DFT results

Rh2Ni intermetallic (space group Pmmn, orthorhombic), (001) surface plane, 15.5 Å thick film
functional: HSE06
remark: doubtful
electron work function: 4.33 eV

Ti3In intermetallic (space group Pm-3n, cubic), V_Ti⁰, calculated in a cell of 32 atoms
functional: HSE06
density of states within about 0.4 eV of the Fermi energy: 0.867 states/eV per atom

Zr6FeSb2 (zirconium iron antimonide) (space group P31m, trigonal), Ta_Zr (14-fold site), 1/18 substitution
functional: LDA
density of states within about 0.4 eV of the Fermi energy: 0.962 states/eV per atom

Pb4SnSe2Te3 (space group C2/m), (010) surface, 8.9 Å film
functional: PBEsol
computed E_gap: 0.77 eV

GaAlSe3 (gallium aluminum selenide) (space group Cmc2_1, orthorhombic)
functional: HISS+SOC
computed minimum vertical band gap: 3.140 eV
hole effective mass (harmonic mean over directions): 0.603 m₀

FeAl5 intermetallic (space group Pmma, orthorhombic)
functional: PBEsol
Debye temperature from elastic wave velocities: 557.3 K

CaAuSb (calcium gold antimonide) (space group P6_3mc, hexagonal), (10-10) surface plane, 4.0 Å thick film
functional: HSE06
ionization energy: 3.72 eV

Zr4AlGe7 (space group C2), neutral Al-on-Ge antisite (site 5 of 5), 48-atom cell
functional: GAM
density of states within about 0.4 eV of the Fermi energy: 0.232 states/eV per atom

ZrTiSe2Te2, neutral Se vacancy in a sheet, 36-atom cell, from the pure elements
functional: r2SCAN
formation energy: 2.54 eV

Na2CdSiSe4 (space group I-4, tetragonal)
functional: PET-MAD-S 1.6 (machine-learned potential)
lowest optical phonon frequency at Γ (imaginary shown as negative): 42.05 cm⁻¹

Ga2S2Te (space group I4_1md, tetragonal), As_Ga, 1/12 substitution
functional: DD-r2SCANH
computed maximum gap around the Fermi energy: 2.779 eV
computed E_LUMO − E_HOMO: 2.779 eV

ZnTa2O6 (zinc tantalum oxide) (space group C2/m, monoclinic)
functional: LDA
remark: doubtful
hole effective mass (harmonic mean over directions): 1.881 m₀

C8N4H24BrCl (space group P21)
functional: LDA
computed E_gap: 4.63 eV

LaY5C3Se3 (space group Cm, monoclinic)
functional: PET-OMat-S (machine-learned potential)
G_VRH: 60.00 GPa
modulus of elasticity (Hill average): 147.5 GPa
maximum phonon frequency at Γ (simulation cell): 425.9 cm⁻¹
energy relative to the composition-weighted average of Y2CSe and La2CSe in their R-3m forms: 15.25 meV atom⁻¹
VRH Poisson's ratio: 0.229
longitudinal sound velocity v_l (polycrystalline): 5.497 km/s

ordered Ba0.25Sr0.75ZrO3 (space group Pm, monoclinic), La_Zr (site 1 of 2), 1/8 substitution
functional: r2SCAN
computed maximum gap around the Fermi energy: 3.907 eV
computed E_LUMO − E_HOMO: 0.000 eV

Ta2MoOs intermetallic (space group Fm-3m, cubic)
functional: LDA (VWN)
density of states within about 0.4 eV of the Fermi energy: 0.334 states/eV per atom

delafossite AgGaO2 (space group R-3m, rhombohedral)
functional: PBEsol
G_VRH: 49.53 GPa
modulus of elasticity (Hill average): 134.4 GPa
stiffness matrix element C11: 245.1 GPa
stiffness matrix element C12: 89.95 GPa
stiffness matrix element C13: 84.17 GPa
stiffness matrix element C33: 438.9 GPa

TaNbCrFe (space group P4mm), (110) surface, 4.3 Å film
functional: r2SCAN
mean nearest-neighbour distance: 2.515 Å
film thickness measured between the outermost atomic centers: 2.340 Å
shortest nearest-neighbor distance: 2.476 Å

BaCuSeF(100) (space group P4/nmm, tetragonal), 6.2 Å thick film
functional: LDA
electron affinity: 2.21 eV

Li2BaMg2Si2 (space group R-3m)
functional: PBEsol
formation energy: -0.33 eV/atom

WMo2Se3Te3 (space group Cm, monoclinic)
functional: rev-vdW-DF2
computed E_gap: 0.80 eV

Ba5Mg intermetallic (space group C2/m, monoclinic), (100) surface plane, 13.6 Å thick film
functional: HSE06
density of states within about 0.2 eV of the Fermi energy: 1.425 states/eV per atom

KCu2BiCl6 (potassium copper bismuth chloride) (space group P-1, triclinic), V_Cu⁰, 30-atom supercell, elemental reference states
functional: HSE06
remark: doubtful: it includes the strain energy of another functional's geometry
formation energy: 1.26 eV

Cu6InSn intermetallic (space group P-6m2, hexagonal), (11-20) surface plane, 13.6 Å thick film
functional: r2SCAN
computed E_gap: 0.00 eV

Hf2ZrCo2Si3 (hafnium zirconium cobalt silicide) (space group Cmcm, orthorhombic), V_Si⁰ (next to 3 Co, 4 Hf, 1 Si and 1 Zr), 48-atom supercell, elemental reference states
functional: r2SCAN
formation energy: 3.34 eV

HgI2 (mercury iodide) (space group I4_1/amd, tetragonal), nanosheet, 2-layer
functional: rVV10
computed E_gap: 1.26 eV
measured: bulk HgI2 (red tetragonal, P42/nmc): band gap 2.1 eV (300 K)

ScCu9Ga2 intermetallic (space group R-3m, rhombohedral), In_Ga, 1/8 substitution
functional: r2SCAN
density of states within about 0.4 eV of the Fermi energy: 0.457 states/eV per atom

Y2PtNi3Si4 (yttrium platinum nickel silicide) (space group P-4m2, tetragonal), Bi_Si (site 1 of 3), 1/16 substitution
functional: BEEF-vdW
density of states within about 0.4 eV of the Fermi energy: 0.487 states/eV per atom

ordered Hf0.5Zr0.5S1.75Se0.25 (space group Cm, monoclinic)
functional: r2SCAN+D3(BJ)
average spacing between adjacent layers: 5.909 Å

KCdSbCl6 (space group P312, trigonal)
functional: optB86b-vdW
computed minimum vertical band gap: 3.438 eV

YCuPbS3 (yttrium copper lead sulfide) (space group Pnma, orthorhombic), Bi_Pb, 1/8 substitution
functional: vdW-DF-cx
cell spin magnetic moment: 0.994 μB
highest spin moment of any atom: 0.403 μB

Sr2ScNbO6 (strontium scandium niobium oxide) (space group P2_1/c, monoclinic), (010) surface plane, 5.7 Å thick film
functional: r2SCAN
surface energy per unit area: 1.18 J/m^2